| Compound | System | Theory | Remark | Minimum P–Ti interatomic distance in charge state -1 [Å] | Magnitude of the P displacement from its lattice site for defect charge -1 [Å] |
|---|---|---|---|---|---|
| rutile titanium dioxide | P(O) center | DD-RSH-CAM | this charge state isn't settled | 2.32 | 0.62 |